Simulation summary

Calculations on a Zn atom (neighbours O at 1.92 and 2.05 Å; H at 1.77 Å; nearest metal Zn at 2.35 Å; 1.53 Å from the defect) at an O vacancy with one H 2.6 Å away (charge -1; as H on metal; the missing O was bonded to 1 Ga and 2 Zn; the metals nearest to the vacant site are Zn at 1.4 Å, Zn at 1.5 Å, Zn at 1.8 Å, Ga at 2.5 Å and Zn at 2.9 Å) in amorphous Ga-Zn oxide (Ga:Zn = 1:5) with LAK ΔSCF on r2SCAN geometries (remark: not checked against measurements; a learned potential made the glass; it may ionize in a larger cell; metals trap two of the electrons, and in HSE06 such forms are almost never as stable as charge +1; without the cell's charged background, about 0.2 eV higher per unit of positive charge) yield a Zn 2p core-level binding energy shift relative to the Zn average in the defect-free film of 0.37 eV.
Calculations on a Zn atom (with a share of the trapped electrons; neighbours O at 1.89, 1.93 and 2.18 Å; nearest metal Ga at 2.40 Å; 4.86 Å from the defect) at interstitial H (charge -1; as a hydroxyl; nearest metals Zn at 2.4 Å, Ga at 2.4 Å, Zn at 2.4 Å, Zn at 2.6 Å and Ga at 3.2 Å) in amorphous GaZnO_x (Ga/Zn = 1/1) with HSE06 ΔSCF on r2SCAN geometries (remark: not checked against measurements; a learned potential made the glass; metals trap two of the electrons; includes a lasting rearrangement of the glass; without the cell's charged background, about 0.2 eV higher per unit of positive charge) yield a Zn 2p core-level binding energy shift relative to the Zn average in the defect-free film of -0.51 eV.
With r2SCAN ΔSCF, we obtain for a Zn atom (neighbours O at 1.87, 1.96, 2.05 and 2.07 Å; nearest metal Ga at 2.89 Å; 2.5 Å from the defect) at interstitial H (charge +1; as a hydroxyl; nearest metals Zn at 2.5 Å, Zn at 2.5 Å, Zn at 2.5 Å, Zn at 2.8 Å and Zn at 2.8 Å) in amorphous GaZnO_x (Ga/Zn = 1/2) (remark: not checked against measurements; a learned potential made the glass; without the cell's charged background, about 0.2 eV higher per unit of positive charge) a Zn 2p core-level binding energy shift relative to the Zn average in the defect-free film of 0.55 eV.